DFT results

compound & space group & system & functional & result \\
\hline
Cu & Fm$\bar{3}$m & Zn impurity on the (111) surface, unreconstructed, with the A step (close-packed, with a square microfacet), on the vicinal (557) surface with terraces 12.4 Å wide, one Zn per 7.6 Å of step, with Zn in place of a top-layer Cu atom in the terrace's middle & PBEsol & vertical distance above the unrelaxed terrace plane 0.10 angstrom; minimum Zn-Cu distance 2.52 angstrom \\
Ru & P6$_3$/mmc & Co impurity on the (0001) surface, unreconstructed, with the B step (close-packed, with a triangular microfacet), on the vicinal (01-19) surface with terraces 10.5 Å wide on average, between A and B steps in turn, one Co per 8.1 Å of step, with Co as an adatom on the terrace, in an hcp hollow & PBEsol & vertical distance above the unrelaxed terrace plane 1.63 angstrom; minimum Co-Ru distance 2.31 angstrom \\
Ir & Fm$\bar{3}$m & Sn impurity on the (111) surface, unreconstructed, with the B step (close-packed, with a triangular microfacet), on the vicinal (332) surface with terraces 12.5 Å wide, one Sn per 8.1 Å of step, with Sn in place of a top-layer Ir atom in the terrace's middle & PBEsol & vertical distance above the unrelaxed terrace plane 0.44 angstrom; minimum Sn-Ir distance 2.80 angstrom \\